{"compound": "a-InGaZnO₄", "system": "O atom (bonded to 1 Ga and 2 Zn at 1.82 to 1.98 Å), defect-free, melt-quenched sample 5", "method": "LAK on r²SCAN geometries", "remark": "such values missed their lab check; a learned potential made the glass", "NQCC C_Q for ¹⁷O [MHz]": 4.89}